[PET-OMat-S (machine-learned potential)] LaTi3Si4 (Pm, #6), point defect V_Si[0] (site 2 of 4), 32-atom cell, chemical potentials of the pure elements: defect formation energy = 0.96 eV
[DFT (LDA)] Si5GeN8 (Pm, #6) (remark: doubtful: it includes the strain energy of another functional's geometry): formation energy = -1.21 eV atom⁻¹
[r2SCAN+D3(BJ)] SnGeSe4 (P2/m, #10), 2D sheet, thickness of 4 layers: theoretical bandgap energy = 0.24 eV
[DFT-PBEsol] ScAlCO (R-3m, #166), point defect N_C, substitution level 1/8: ΔE_sub = -2.24 eV